1. yttrium orthovanadate in Cmcm, antisite vanadium on the yttrium sublattice, in the growth regime where the defect forms most readily: r²SCAN with HSE06 band edges E_f(q = +2, EF = E_VBM) -3.78 eV, E_f(q = +1, EF = E_VBM) -2.03 eV, E_f(q = 0, EF = E_VBM) 0.71 eV, E_f(q = -1, EF = E_VBM) 4.54 eV
2. K2Zn(H2P2O7)2·2H2O in P-1, Mn_Zn defect, in the growth regime where the defect forms most readily: r²SCAN with HSE06 band edges E_f(q = 0, EF = E_VBM) 0.18 eV
3. Hf3 N2 O3 in Cmcm, Er_Hf defect, 4c position, (x, y, z) = (0, 0.19, 0.25), growth chemical potentials minimizing the defect's E_form: r²SCAN with HSE06 band edges (remark: further charges may be stable) E_f(q = 0, EF = E_VBM) 2.74 eV, E_f(q = -1, EF = E_VBM) 3.20 eV
4. hexagonal InGaO3 in P6_3/mmc, N_O defect, 2b lattice site, (x, y, z) = (0, 0, 0.25), growth limit where this defect forms most easily: r²SCAN with HSE06 band edges E_f(q = +3, EF = E_VBM) -0.69 eV, E_f(q = +2, EF = E_VBM) 0.11 eV